Computed values

formula; case; theory; remark; ¹¹⁵In NQCC (C_Q) [MHz]
a-InGaZnO (In:Ga:Zn = 3:1:1); "In atom (bonded to 5 O; 3.04 Å from the defect) at an O vacancy holding two H (charge 0; as two H on metals; the missing O was bonded to 3 In and 1 Zn; nearest metals In at 2.1 Å, In at 2.1 Å, Zn at 2.3 Å, In at 2.5 Å and Zn at 2.9 Å)"; HSE06 on r2SCAN geometries; "such values missed their lab check, which had only other elements; a learned potential made the glass"; -167